Relaxed structures from a DFT study of a Si vacancy near the interface of Si2N2O on Si(001)

They can include metastable forms and reference structures, such as a clean host or a free molecule. Learned potentials proposed many of the starting structures, and made any amorphous part.

A periodic cell (H8N50O25Si160, charge -1, net moment 1 μB), relaxed in r2SCAN:
243
Lattice="11.5491 0 0 0 11.5491 0 -0.0578 0.2343 28.0609" pbc="T T T"
O 7.335 7.524 0.114
N 11.34 0.166 0.194
O 6.136 3.042 0.311
Si 6.584 11.449 0.64
N 1.906 4.586 0.735
Si 9.579 3.956 0.822
Si 1.264 7.745 0.837
Si 1.396 0.091 0.908
Si 5.856 7.612 0.858
Si 9.718 0.104 0.984
Si 10.405 7.86 0.966
Si 2.91 3.17 1.163
Si 6.153 2.037 1.68
Si 1.785 5.825 2.019
Si 1.868 9.653 2.036
Si 9.593 5.94 2.102
Si 5.919 9.649 2.09
Si 9.687 2.077 2.244
Si 5.634 5.755 2.302
Si 9.725 9.703 2.267
Si 2.048 1.549 2.642
Si 4.638 3.568 2.59
Si 3.85 9.885 3.328
Si 7.737 2.086 3.462
Si 11.497 5.768 3.513
Si 7.663 5.942 3.507
Si 3.676 6.122 3.516
Si 0.014 2.012 3.63
Si 0.073 9.746 3.611
Si 7.745 9.682 3.556
Si 3.613 0.405 4.477
Si 7.607 0.137 4.821
Si 7.713 3.995 4.842
Si 3.896 4.131 4.764
Si 3.789 8.035 4.823
Si 11.521 3.93 4.941
Si -0.002 7.755 4.873
Si 7.686 7.805 4.942
Si 11.475 0.1 4.978
Si 5.574 0.19 6.04
Si 1.938 0.127 6.164
Si 9.507 0.098 6.25
Si 1.971 3.922 6.151
Si 5.771 4.038 6.181
Si 1.916 7.843 6.24
Si 5.711 7.864 6.228
Si 9.59 3.948 6.263
Si 9.625 7.787 6.274
Si 5.729 2.065 7.495
Si 1.971 5.849 7.531
Si 5.721 9.848 7.518
Si 1.931 2.03 7.555
Si 9.574 2.023 7.61
Si 5.752 5.915 7.59
Si 9.612 5.856 7.632
Si 9.573 9.735 7.625
Si 1.906 9.779 7.58
Si -0.009 2.038 8.923
Si 7.625 2.042 8.926
Si 3.843 2.068 8.921
Si 0.039 5.832 8.919
Si 3.836 9.77 8.944
Si 3.835 5.852 8.961
Si 7.668 5.871 8.975
Si -0.014 9.761 8.953
Si 7.618 9.757 8.951
Si 0.018 7.771 10.249
Si -0.009 0.142 10.317
Si 7.648 0.147 10.328
Si 3.837 0.17 10.306
Si 0 3.93 10.341
Si 3.833 7.803 10.264
Si 7.653 7.811 10.294
Si 3.818 3.936 10.365
Si 7.652 3.927 10.352
Si 1.926 7.795 11.638
Si 9.624 7.762 11.576
Si 9.606 0.135 11.664
Si 1.921 0.194 11.682
Si 5.728 0.151 11.718
Si 5.733 3.904 11.748
Si 9.61 3.916 11.707
Si 5.727 7.752 11.652
Si 1.896 3.925 11.77
Si 5.699 9.698 12.943
Si 9.631 9.684 12.901
Si 1.913 9.768 12.919
Si 9.581 5.886 13.007
Si 9.653 2.003 13.133
Si 5.747 5.841 13.071
Si 1.926 5.902 13.069
Si 1.895 2.021 13.226
Si 5.723 2.027 13.215
Si 7.672 9.559 14.168
Si 0.004 9.84 14.25
Si 3.78 9.708 14.314
Si 7.681 5.794 14.427
Si 11.498 6.006 14.353
Si 7.735 1.952 14.495
Si 3.853 5.819 14.478
Si 3.793 1.996 14.68
Si 11.517 2.052 14.656
Si -0.021 8.008 15.644
Si 7.661 11.377 15.57
Si 3.777 7.813 15.708
Si 7.598 7.761 15.703
Si 0.009 4.202 15.82
Si 7.817 3.904 15.873
Si 3.796 11.448 15.894
Si 11.443 11.502 15.921
Si 3.813 4.014 16.061
Si 9.553 8.224 16.891
Si 5.849 10.692 16.876
Si 1.851 7.87 17.074
Si 5.653 8.168 17.059
Si 9.366 11.119 17.147
Si 5.9 3.675 17.215
Si 9.739 4.426 17.288
Si 1.806 4.642 17.312
Si 1.824 11.108 17.257
O 9.292 1.004 17.991
N 1.698 6.301 18.022
N 1.895 9.446 17.989
N 9.1 9.591 18.044
H 10.072 3.353 18.249
N 6.085 2.188 18.251
Si 9.773 6.58 18.444
O 5.335 7.264 18.444
O 1.508 3.505 18.485
N 1.937 0.662 18.607
N 6.311 4.69 18.624
Si 6.16 0.484 18.713
N 8.268 7.15 19.094
Si 1.736 2.21 19.425
Si 5.506 5.968 19.437
Si 8.856 1.45 19.475
Si 6.644 3.254 19.494
Si 8.307 8.848 19.477
N 11.034 7.034 19.622
N 4.864 11.193 19.597
Si 3.326 0.337 19.705
Si 1.133 6.543 19.681
Si 1.674 9.441 19.701
N 7.505 0.466 19.863
H 7.93 6.67 19.924
N 3.379 2.043 19.978
N 8.246 3.008 19.95
N 4.11 5.119 19.998
O 6.826 9.367 19.968
O 0.104 9.631 20.09
N 2.139 7.895 20.342
O 10.134 1.17 20.434
N 2.542 10.625 20.613
Si 4.126 3.402 20.678
Si 10.845 8.363 20.726
O 5.72 3.104 20.841
N 1.353 5.31 20.798
Si 5.51 9.991 20.764
N 0.816 2.499 20.945
O 6.253 6.437 20.871
N 9.236 8.793 20.938
Si 3.013 5.463 21.253
N 4.763 8.567 21.502
Si 7.488 0.327 21.581
Si 10.85 2.075 21.582
Si 8.429 3.263 21.665
O 10.04 3.499 21.777
Si 1.352 3.902 21.82
Si 3.096 8.117 21.824
N 3.073 3.872 21.898
N 6.017 11.135 21.981
H 7.689 4.441 22.091
Si 5.926 7.375 22.195
O 11.482 8.051 22.188
Si 2.413 10.777 22.287
N 8.691 10.96 22.343
N 8.034 1.764 22.47
N 3.103 6.568 22.528
Si 8.688 9.271 22.489
N 7.256 8.314 22.828
O 1.079 11.464 22.826
O 3.606 11.694 22.795
N 2.53 9.243 22.968
Si 5.142 0.327 23.228
N 10.741 1.43 23.202
Si 9.138 0.716 23.394
N 5.124 2.044 23.398
H 5.995 2.556 23.413
N 0.81 4.285 23.456
N 5.402 6.287 23.584
Si 11.044 7.989 23.75
H 7.035 8.43 23.817
Si 0.796 1.106 23.893
N 9.753 9.124 23.903
N 2.154 2.162 24.007
Si 3.771 5.946 24.021
N 10.411 6.438 24.004
O 7.797 5.588 24.166
Si 3.824 2.591 24.342
N 3.473 4.306 24.505
Si 11.304 5.078 24.46
Si 2.122 9.322 24.623
Si 1.856 3.721 24.78
N 0.853 8.116 24.8
N 5.509 11.37 24.797
Si 6.399 5.881 24.908
H 1.584 10.607 24.937
N 8.588 11.587 24.908
Si 9.159 5.805 24.956
N 9.942 4.284 25.129
H 5.471 10.403 25.086
Si 9.265 10.05 25.273
O 0.561 0.731 25.45
N 3.225 6.802 25.413
O 6.464 7.279 25.746
O 3.405 9.33 25.693
N 0.777 5.445 25.873
Si 1.533 6.95 25.858
N 4.098 1.993 25.991
O 6.179 4.655 25.988
Si 5.467 0.977 26.059
N 6.916 1.984 26.116
O 8.142 9.228 26.122
O 8.89 6.669 26.304
O 10.488 10.465 26.258
Si 8.299 0.991 26.366
N 9.841 1.732 26.411
N 1.652 3.194 26.454
Si 11.014 0.455 26.575
Si 9.844 3.417 26.576
Si 7.732 7.763 26.638
Si 3.518 7.998 26.636
Si 6.871 3.502 26.978
Si 2.856 2.167 27.186
N 1.943 7.728 27.335
Si 0.912 4.435 27.381
O 5.501 11.618 27.417
N 8.45 3.903 27.469
H 9.893 8.261 27.637
O 2.335 0.682 27.683
O 4.681 8.033 27.723
N 10.887 4.035 27.799
N 8.181 0.253 27.977

A periodic cell (H8N50O25Si160, charge -1, net moment 1 μB), relaxed in r2SCAN:
243
Lattice="11.5491 0 0 0 11.5491 0 -0.0578 0.2343 28.0609" pbc="T T T"
O 6.041 3.122 0.079
O 7.353 7.384 0.095
N 11.329 0.271 0.202
N 3.488 3.364 0.364
Si 9.487 3.937 0.736
Si 6.523 11.48 0.748
Si 5.881 7.512 0.855
Si 1.352 7.791 0.91
Si 9.687 0.139 0.992
Si 1.385 0.406 0.959
Si 10.473 7.827 0.994
Si 2.047 4.028 1.164
Si 4.967 3.4 1.256
Si 5.98 9.544 2.049
Si 1.916 9.839 2.015
Si 9.621 5.894 2.088
Si 5.574 5.596 2.192
Si 9.766 9.703 2.24
Si 9.435 2.095 2.25
Si 1.921 6.008 2.356
Si 1.674 2.161 2.512
Si 5.53 1.468 2.569
Si 3.944 9.77 3.314
Si 7.635 5.798 3.447
Si 7.568 1.961 3.631
Si 11.475 5.811 3.596
Si 7.797 9.613 3.55
Si 0.114 9.79 3.594
Si 11.29 2.112 3.702
Si 3.817 5.92 3.692
Si 4.147 0.293 4.457
Si 3.723 3.812 4.749
Si 7.631 3.932 4.908
Si 7.692 7.704 4.896
Si -0.005 7.81 4.897
Si 3.878 7.926 4.866
Si 7.801 11.566 4.923
Si 0.04 0.151 4.955
Si 11.445 3.988 5.049
Si 2.134 0.251 6.031
Si 5.81 0.096 6.165
Si 1.923 3.98 6.237
Si 5.642 3.955 6.168
Si 1.948 7.848 6.232
Si 9.682 0.064 6.322
Si 9.514 3.967 6.331
Si 5.768 7.82 6.266
Si 9.617 7.774 6.28
Si 5.772 2.039 7.543
Si 1.989 9.848 7.491
Si 9.602 2.02 7.644
Si 1.96 2.051 7.565
Si 5.723 5.848 7.59
Si 1.932 5.895 7.587
Si 5.776 9.765 7.597
Si 9.586 5.871 7.68
Si 9.62 9.702 7.665
Si 0.022 2.025 8.941
Si 3.864 2.052 8.942
Si 0.066 9.76 8.928
Si 7.66 2.034 8.969
Si 0.018 5.846 8.964
Si 3.822 5.854 8.98
Si 7.638 5.864 8.995
Si 3.848 9.765 8.956
Si 7.674 9.762 9.003
Si 0.007 0.127 10.322
Si 3.849 0.16 10.325
Si 0.043 7.788 10.267
Si 3.832 7.8 10.284
Si 7.65 7.804 10.317
Si 7.667 0.149 10.371
Si 0.021 3.924 10.356
Si 3.831 3.93 10.377
Si 7.671 3.927 10.377
Si 9.636 7.778 11.583
Si 9.629 0.131 11.686
Si 1.929 0.185 11.695
Si 5.735 0.152 11.742
Si 9.63 3.913 11.722
Si 1.936 7.79 11.665
Si 5.726 7.762 11.671
Si 1.912 3.919 11.786
Si 5.744 3.905 11.762
Si 9.631 9.685 12.922
Si 1.915 9.766 12.937
Si 9.597 5.892 13.008
Si 5.7 9.702 12.966
Si 9.667 2.002 13.147
Si 5.754 5.844 13.081
Si 1.937 5.895 13.086
Si 1.902 2.016 13.238
Si 5.729 2.031 13.231
Si 7.673 9.563 14.186
Si 3.781 9.712 14.328
Si 0.005 9.84 14.263
Si 7.692 5.799 14.43
Si 11.504 6.008 14.362
Si 7.743 1.952 14.505
Si 3.864 5.818 14.49
Si 3.799 1.998 14.692
Si -0.025 2.052 14.669
Si 7.66 11.381 15.585
Si 3.78 7.814 15.713
Si 7.602 7.762 15.712
Si -0.021 8.009 15.653
Si 0.007 4.204 15.827
Si 7.823 3.907 15.877
Si 3.799 11.452 15.905
Si 11.44 11.504 15.931
Si 3.817 4.016 16.072
Si 9.554 8.226 16.902
Si 5.849 10.695 16.891
Si 1.852 7.871 17.074
Si 5.655 8.173 17.06
Si 5.905 3.675 17.22
Si 9.364 11.119 17.161
Si 9.739 4.428 17.298
Si 1.804 4.644 17.314
Si 1.825 11.107 17.255
O 9.284 1.003 18.004
N 1.688 6.305 18.019
N 1.899 9.447 17.984
N 9.096 9.591 18.055
N 6.089 2.19 18.256
H 10.068 3.352 18.257
O 5.331 7.264 18.437
O 1.502 3.498 18.475
Si 9.766 6.583 18.455
N 1.927 0.651 18.609
N 6.318 4.692 18.626
Si 6.153 0.488 18.728
N 8.259 7.152 19.097
Si 1.729 2.202 19.414
Si 5.505 5.971 19.431
Si 8.848 1.443 19.49
Si 6.647 3.258 19.501
Si 8.3 8.848 19.488
N 11.021 7.045 19.634
N 4.859 11.2 19.615
Si 3.316 0.333 19.715
Si 1.116 6.553 19.674
Si 1.658 9.449 19.692
N 7.493 0.465 19.88
H 7.921 6.67 19.926
N 3.374 2.041 19.96
N 8.246 3.003 19.962
N 4.105 5.124 19.984
O 6.818 9.37 19.965
O 0.083 9.645 20.055
N 2.115 7.903 20.337
O 10.123 1.149 20.446
N 2.524 10.621 20.617
Si 4.118 3.402 20.658
Si 10.841 8.386 20.73
O 5.712 3.112 20.838
N 1.334 5.305 20.77
Si 5.507 9.995 20.771
N 0.803 2.483 20.927
O 6.252 6.448 20.859
N 9.226 8.788 20.951
Si 2.995 5.46 21.23
N 4.74 8.57 21.474
Si 7.485 0.322 21.6
Si 10.846 2.052 21.59
Si 8.432 3.253 21.679
O 10.043 3.481 21.782
Si 1.332 3.896 21.781
Si 3.077 8.115 21.815
N 3.05 3.867 21.863
N 6.022 11.116 22.01
H 7.691 4.432 22.098
Si 5.907 7.403 22.164
O -0.047 8.137 22.194
Si 2.41 10.759 22.294
N 8.701 10.96 22.345
N 8.034 1.759 22.488
N 3.058 6.563 22.508
Si 8.679 9.275 22.502
N 7.22 8.358 22.81
O 1.065 11.418 22.846
O 3.607 11.684 22.77
N 2.553 9.232 22.987
N 10.746 1.41 23.212
Si 5.13 0.302 23.253
Si 9.133 0.703 23.414
N 5.144 2.021 23.375
H 6.03 2.505 23.423
N 0.792 4.265 23.424
N 5.359 6.347 23.537
Si 11.052 8.021 23.752
H 6.943 8.536 23.776
Si 0.802 1.077 23.9
N 10.426 6.454 23.915
N 9.73 9.118 23.931
N 2.18 2.121 23.951
O 7.8 5.707 24.037
Si 3.74 5.953 23.998
Si 3.852 2.595 24.304
N 3.465 4.3 24.427
Si 11.286 5.088 24.413
Si 2.148 9.322 24.644
Si 1.864 3.672 24.672
Si 6.406 5.945 24.801
N 0.841 8.164 24.834
Si 9.153 5.844 24.855
N 5.416 11.359 24.855
N 8.541 11.554 24.911
N 9.887 4.294 25.025
H 1.692 10.643 24.958
H 5.239 10.413 25.166
Si 9.252 10.045 25.307
N 3.176 6.767 25.411
O 0.57 0.738 25.467
O 6.468 7.299 25.705
O 3.421 9.28 25.73
O 6.176 4.656 25.775
N 0.634 5.52 25.861
Si 1.483 6.96 25.886
N 6.896 1.977 26.035
N 4.12 2.089 25.97
Si 5.431 1.009 26.087
O 8.907 6.678 26.225
O 8.159 9.227 26.2
N 9.788 1.733 26.347
N 1.627 3.248 26.341
O 10.467 10.504 26.29
Si 8.251 0.98 26.364
Si 9.751 3.423 26.472
Si 10.995 0.5 26.579
Si 7.738 7.736 26.62
Si 3.522 7.929 26.652
Si 6.826 3.531 26.804
Si 2.939 2.454 27.163
Si 0.783 4.42 27.271
N 8.37 3.936 27.364
N 1.96 7.671 27.387
O 5.443 11.775 27.518
H 10.014 8.183 27.64
N 10.777 3.98 27.713
O 4.706 7.956 27.716
O 2.395 1.049 27.822
N 8.115 0.327 28.016

A periodic cell (H8N50O25Si160), relaxed in r2SCAN:
243
Lattice="11.5491 0 0 0 11.5491 0 -0.0578 0.2343 28.0609" pbc="T T T"
O 7.359 7.475 0.084
N 11.349 0.209 0.228
N 1.891 4.558 0.715
Si 6.599 11.493 0.704
Si 9.524 3.947 0.804
Si 1.289 7.739 0.838
Si 1.411 0.109 0.931
Si 5.905 7.597 0.857
Si 9.711 0.111 1.003
Si 10.42 7.841 0.964
Si 2.977 3.197 1.117
Si 5.246 3.56 1.377
Si 1.771 5.78 2.001
Si 9.599 5.916 2.098
Si 1.883 9.648 2.056
Si 5.975 9.613 2.067
Si 5.708 5.708 2.249
Si 9.623 2.074 2.265
Si 9.745 9.686 2.263
Si 5.798 1.49 2.416
Si 2.146 1.658 2.717
Si 3.913 9.778 3.282
Si 3.704 5.901 3.427
Si 11.494 5.735 3.514
Si 7.689 5.863 3.519
Si 7.742 1.94 3.616
Si 0.016 2.008 3.624
Si 7.777 9.626 3.571
Si 0.086 9.721 3.622
Si 3.815 0.393 4.311
Si 3.804 7.879 4.781
Si 7.688 3.922 4.873
Si 0 7.72 4.869
Si 7.699 7.736 4.94
Si 7.738 11.571 4.937
Si -0.001 0.084 4.981
Si 11.478 3.912 4.962
Si 3.755 4.136 4.956
Si 5.652 0.158 6.034
Si 2.055 0.122 6.096
Si 5.738 3.934 6.189
Si 1.928 7.797 6.219
Si 5.709 7.797 6.203
Si 1.866 3.903 6.266
Si 9.561 3.905 6.294
Si 9.633 7.736 6.281
Si 9.623 11.576 6.322
Si 5.729 2.002 7.535
Si 1.937 9.768 7.537
Si 5.686 9.79 7.495
Si 1.928 1.96 7.583
Si 9.589 1.979 7.638
Si 9.602 5.818 7.649
Si 1.934 5.866 7.591
Si 5.714 5.868 7.585
Si 9.613 9.664 7.66
Si 3.837 2.026 8.946
Si 7.638 2.004 8.948
Si 3.827 9.73 8.946
Si 7.614 9.736 8.923
Si -0.004 1.993 8.953
Si 0.007 5.801 8.965
Si 3.82 5.811 8.981
Si 7.648 5.824 8.969
Si 0.029 9.71 8.957
Si -0.008 0.093 10.327
Si 3.833 0.127 10.319
Si 7.642 0.107 10.335
Si 0.025 7.746 10.276
Si 3.827 7.772 10.277
Si 7.625 7.787 10.271
Si 0.003 3.89 10.364
Si 3.813 3.898 10.383
Si 7.649 3.896 10.363
Si 9.604 7.747 11.566
Si 5.724 0.122 11.728
Si 9.602 0.101 11.669
Si 1.917 0.163 11.693
Si 9.607 3.891 11.717
Si 5.722 7.728 11.659
Si 1.927 7.761 11.66
Si 1.895 3.897 11.791
Si 5.731 3.879 11.759
Si 1.907 9.742 12.93
Si 9.618 9.659 12.908
Si 9.573 5.871 13.004
Si 5.693 9.675 12.953
Si 9.648 1.977 13.135
Si 5.745 5.819 13.079
Si 1.925 5.875 13.087
Si 1.891 1.994 13.238
Si 5.719 2.004 13.222
Si 7.664 9.54 14.18
Si 3.774 9.694 14.32
Si -0.004 9.823 14.254
Si 7.679 5.78 14.433
Si 11.489 5.998 14.355
Si 7.731 1.935 14.5
Si 3.853 5.803 14.489
Si 3.79 1.981 14.688
Si 11.51 2.038 14.661
Si 7.658 11.364 15.575
Si 7.597 7.746 15.712
Si 3.773 7.802 15.71
Si -0.025 7.999 15.651
Si -0.003 4.195 15.822
Si 7.816 3.891 15.878
Si 3.796 11.437 15.898
Si 11.437 11.492 15.923
Si 3.807 4.002 16.069
Si 9.551 8.219 16.899
Si 5.848 10.686 16.885
Si 1.849 7.868 17.081
Si 5.649 8.167 17.054
Si 5.895 3.667 17.216
Si 9.363 11.116 17.155
Si 9.733 4.422 17.299
Si 1.795 4.643 17.317
Si 1.824 11.106 17.258
O 9.283 1 17.995
N 1.687 6.302 18.026
N 1.901 9.446 17.987
N 9.097 9.588 18.045
N 6.084 2.187 18.251
H 10.072 3.343 18.251
O 5.322 7.261 18.429
O 1.491 3.504 18.482
Si 9.771 6.582 18.459
N 1.932 0.663 18.604
N 6.302 4.688 18.618
Si 6.158 0.488 18.72
N 8.264 7.156 19.095
Si 1.726 2.212 19.425
Si 5.499 5.971 19.426
Si 8.85 1.453 19.48
Si 6.639 3.256 19.497
Si 8.301 8.852 19.483
N 11.025 7.044 19.637
N 4.859 11.206 19.599
Si 3.319 0.345 19.709
Si 1.122 6.551 19.688
Si 1.667 9.453 19.699
N 7.498 0.471 19.873
H 7.917 6.673 19.919
N 3.37 2.052 19.973
N 8.242 3.012 19.952
N 4.106 5.129 20.003
O 6.817 9.379 19.951
O 0.091 9.65 20.056
N 2.12 7.905 20.345
O 10.129 1.173 20.437
N 2.532 10.636 20.619
Si 4.118 3.409 20.677
Si 10.845 8.392 20.726
O 5.712 3.108 20.841
N 1.342 5.31 20.794
O 6.265 6.462 20.837
Si 5.507 10.005 20.759
N 0.811 2.498 20.947
N 9.232 8.803 20.945
Si 3.002 5.468 21.254
N 4.74 8.579 21.461
Si 7.483 0.337 21.593
Si 10.844 2.078 21.585
Si 8.425 3.27 21.668
O 10.036 3.504 21.778
Si 1.343 3.904 21.818
Si 3.082 8.121 21.823
N 3.064 3.877 21.897
N 6.013 11.139 21.993
H 7.68 4.445 22.095
Si 5.917 7.422 22.134
O -0.043 8.138 22.19
Si 2.418 10.781 22.296
N 8.694 10.979 22.353
N 8.03 1.777 22.479
N 3.065 6.573 22.531
Si 8.688 9.293 22.495
N 7.206 8.411 22.782
O 1.07 11.44 22.844
O 3.608 11.704 22.803
N 2.565 9.252 22.983
N 10.742 1.436 23.206
Si 5.144 0.319 23.253
Si 9.134 0.731 23.404
N 5.141 2.036 23.412
H 6.009 2.552 23.431
N 0.803 4.279 23.464
N 5.386 6.341 23.493
H 6.886 8.645 23.723
Si 11.086 8.049 23.756
Si 0.789 1.094 23.896
O 7.898 5.885 23.947
N 9.751 9.141 23.923
N 2.157 2.144 23.994
Si 3.774 5.949 24.007
N 10.501 6.482 23.989
Si 3.831 2.583 24.334
N 3.476 4.3 24.494
Si 11.317 5.096 24.474
Si 2.185 9.35 24.644
Si 1.861 3.695 24.746
Si 6.485 5.972 24.71
N 0.882 8.182 24.828
N 5.49 11.36 24.838
Si 9.189 5.898 24.872
N 8.581 11.61 24.924
H 1.727 10.668 24.963
N 9.896 4.341 25.101
H 5.373 10.401 25.133
Si 9.252 10.07 25.293
N 3.228 6.789 25.412
O 0.544 0.723 25.455
O 6.386 4.599 25.56
O 6.447 7.264 25.712
O 3.471 9.308 25.715
N 0.741 5.489 25.905
Si 1.535 6.973 25.862
N 4.061 1.978 25.983
Si 5.44 0.98 26.097
N 6.886 1.983 26.148
O 8.119 9.245 26.129
O 8.891 6.693 26.254
O 10.452 10.499 26.313
Si 8.285 1.012 26.386
N 9.826 1.768 26.42
N 1.606 3.197 26.422
Si 11.002 0.489 26.594
Si 9.795 3.461 26.551
Si 7.715 7.762 26.595
Si 3.553 7.964 26.643
Si 6.839 3.595 26.787
Si 2.813 2.17 27.159
N 1.973 7.726 27.348
Si 0.877 4.438 27.362
N 8.381 3.909 27.462
O 5.48 11.699 27.504
H 9.922 8.218 27.63
O 2.317 0.685 27.696
O 4.702 7.981 27.747
N 10.84 4.056 27.788
O 5.691 3.811 27.875
N 8.178 0.284 28.004

A periodic cell (H8N50O25Si160), relaxed in r2SCAN:
243
Lattice="11.5491 0 0 0 11.5491 0 -0.0578 0.2343 28.0609" pbc="T T T"
O 5.868 3.106 0.133
O 7.347 7.58 0.084
N 11.268 0.204 0.197
Si 6.691 11.02 0.42
N 1.835 4.619 0.675
Si 9.473 3.95 0.817
Si 5.881 7.624 0.841
Si 1.337 0.155 0.901
Si 1.282 7.764 0.852
Si 9.676 0.1 0.995
Si 10.418 7.845 0.967
Si 2.824 3.2 1.097
Si 5.063 3.586 1.487
Si 1.782 5.812 1.997
Si 1.851 9.701 2.013
Si 9.613 5.921 2.107
Si 5.708 5.743 2.233
Si 5.95 9.611 2.173
Si 9.362 2.07 2.254
Si 9.744 9.691 2.269
Si 1.929 1.632 2.622
Si 3.842 9.843 3.308
Si 5.143 2.213 3.417
Si 3.732 5.914 3.445
Si 11.519 5.75 3.517
Si 7.705 5.873 3.52
Si 11.38 2.033 3.558
Si 7.808 9.669 3.614
Si 0.094 9.752 3.621
Si 7.517 2.013 3.753
Si 3.807 0.4 4.415
Si 4.05 3.961 4.776
Si 3.844 7.892 4.768
Si 11.537 0.136 4.946
Si 0.018 3.903 4.936
Si 0.029 7.743 4.865
Si 7.714 7.75 4.948
Si 7.716 0.047 5.001
Si 7.79 3.995 4.973
Si 5.657 0.108 6.132
Si 2.034 0.182 6.101
Si 2.058 3.874 6.125
Si 1.967 7.814 6.207
Si 5.74 7.821 6.232
Si 9.646 0.059 6.326
Si 5.842 4.046 6.284
Si 9.69 3.955 6.326
Si 9.668 7.762 6.282
Si 5.79 2.033 7.539
Si 2.017 5.819 7.505
Si 1.983 9.786 7.521
Si 1.985 2.023 7.568
Si 9.636 2.013 7.647
Si 5.746 9.777 7.569
Si 5.793 5.92 7.656
Si 9.668 5.859 7.675
Si 9.647 9.692 7.663
Si 0.05 2.023 8.945
Si 3.889 2.049 8.942
Si 0.104 5.82 8.931
Si 0.074 9.735 8.947
Si 7.683 2.03 8.959
Si 3.854 5.84 8.979
Si 7.722 5.87 9.012
Si 3.855 9.744 8.966
Si 7.673 9.739 8.967
Si 0.04 0.117 10.319
Si 7.689 0.131 10.345
Si 3.868 0.15 10.32
Si 0.085 7.757 10.259
Si 3.847 7.783 10.288
Si 7.695 7.806 10.321
Si 0.048 3.918 10.355
Si 3.85 3.922 10.379
Si 7.696 3.919 10.374
Si 9.677 7.761 11.581
Si 5.761 0.138 11.728
Si 9.65 0.118 11.67
Si 1.954 0.18 11.696
Si 9.653 3.909 11.718
Si 5.754 7.742 11.66
Si 1.959 7.782 11.674
Si 1.932 3.914 11.789
Si 5.766 3.897 11.757
Si 9.665 9.675 12.912
Si 1.937 9.761 12.938
Si 9.612 5.881 13.011
Si 5.72 9.688 12.95
Si 9.685 1.992 13.136
Si 5.773 5.833 13.08
Si 1.951 5.888 13.089
Si 1.919 2.01 13.237
Si 5.747 2.019 13.219
Si 7.695 9.545 14.167
Si 3.803 9.705 14.322
Si 0.027 9.839 14.265
Si 7.707 5.786 14.431
Si -0.03 6.002 14.365
Si 7.759 1.944 14.495
Si 3.877 5.814 14.486
Si -0.01 2.046 14.664
Si 3.816 1.99 14.685
Si 7.674 11.367 15.562
Si 3.79 7.81 15.711
Si 7.611 7.753 15.704
Si -0.008 8.006 15.653
Si 0.016 4.197 15.827
Si 7.83 3.894 15.878
Si 3.81 11.446 15.898
Si 11.452 11.502 15.93
Si 3.821 4.011 16.06
Si 9.56 8.223 16.892
Si 5.862 10.685 16.871
Si 1.863 7.871 17.077
Si 5.662 8.165 17.057
Si 9.368 11.116 17.147
Si 5.899 3.675 17.21
Si 9.746 4.419 17.297
Si 1.812 4.644 17.313
Si 1.834 11.109 17.255
O 9.274 1.006 17.98
N 1.703 6.302 18.022
N 1.907 9.449 17.989
N 9.099 9.59 18.044
N 6.068 2.188 18.247
H 10.084 3.35 18.262
Si 9.769 6.579 18.443
O 5.332 7.267 18.443
O 1.514 3.508 18.486
N 1.937 0.663 18.606
N 6.295 4.688 18.623
Si 6.149 0.484 18.701
N 8.26 7.148 19.086
Si 1.732 2.211 19.422
Si 5.497 5.97 19.434
Si 8.838 1.454 19.463
Si 6.624 3.253 19.493
Si 8.299 8.845 19.471
N 11.028 7.041 19.619
N 4.857 11.193 19.59
Si 3.321 0.34 19.706
Si 1.124 6.549 19.674
Si 1.67 9.448 19.697
N 7.487 0.47 19.855
N 8.23 3.011 19.939
H 7.921 6.667 19.915
N 3.37 2.043 19.987
N 4.1 5.127 20.006
O 6.819 9.37 19.968
O 0.098 9.642 20.075
N 2.126 7.899 20.34
O 10.119 1.174 20.418
N 2.538 10.631 20.619
Si 4.11 3.409 20.678
Si 10.843 8.374 20.717
O 5.704 3.106 20.847
N 1.336 5.314 20.79
Si 5.497 9.991 20.756
N 0.804 2.503 20.938
O 6.248 6.443 20.865
N 9.229 8.787 20.931
Si 2.994 5.468 21.253
N 4.741 8.569 21.49
Si 7.463 0.333 21.567
Si 10.835 2.082 21.56
Si 8.416 3.271 21.649
O 10.027 3.505 21.763
Si 1.327 3.913 21.81
Si 3.075 8.116 21.822
N 3.05 3.876 21.898
N 5.997 11.136 21.988
H 7.676 4.446 22.082
Si 5.906 7.39 22.174
O 11.487 8.082 22.182
Si 2.401 10.774 22.29
N 8.674 10.964 22.316
N 8.015 1.772 22.454
N 3.059 6.57 22.533
Si 8.672 9.276 22.47
N 7.226 8.343 22.811
O 1.052 11.437 22.827
O 3.588 11.679 22.836
N 2.525 9.242 22.971
Si 5.129 0.307 23.249
N 10.723 1.431 23.177
H 5.969 2.569 23.346
Si 9.124 0.721 23.352
N 5.124 2.023 23.43
N 0.778 4.297 23.461
N 5.36 6.312 23.558
Si 11.045 8.013 23.74
H 6.956 8.535 23.777
Si 0.761 1.089 23.876
N 9.739 9.138 23.89
N 2.13 2.136 23.984
Si 3.734 5.945 24.019
N 10.408 6.46 23.977
O 7.784 5.668 24.102
Si 3.801 2.583 24.328
N 3.438 4.292 24.492
Si 11.28 5.102 24.476
Si 2.131 9.335 24.625
Si 1.825 3.681 24.727
Si 6.381 5.912 24.845
N 0.841 8.154 24.811
N 5.468 11.343 24.841
Si 9.138 5.847 24.911
N 8.559 11.597 24.866
H 1.649 10.641 24.961
N 9.891 4.314 25.119
H 5.239 10.401 25.134
Si 9.238 10.061 25.246
O 0.493 0.736 25.435
N 3.19 6.779 25.432
O 6.422 7.273 25.748
O 3.439 9.308 25.677
O 6.152 4.646 25.86
N 0.658 5.527 25.925
Si 1.494 6.98 25.881
N 4.022 1.984 25.988
Si 5.398 0.991 26.063
N 6.85 1.974 26.123
O 8.091 9.252 26.082
Si 8.252 1.006 26.287
O 8.872 6.701 26.269
O 10.427 10.488 26.268
N 9.767 1.758 26.406
N 1.547 3.22 26.398
Si 10.954 0.481 26.57
Si 9.754 3.448 26.565
Si 7.707 7.779 26.594
Si 3.515 7.985 26.637
Si 6.773 3.529 26.916
Si 2.742 2.178 27.146
N 1.943 7.767 27.344
Si 0.812 4.459 27.352
N 8.34 3.922 27.458
O 5.442 11.664 27.488
O 2.242 0.683 27.638
H 9.906 8.251 27.638
O 4.678 8.052 27.739
N 10.795 4.014 27.811
N 8.162 11.712 27.896
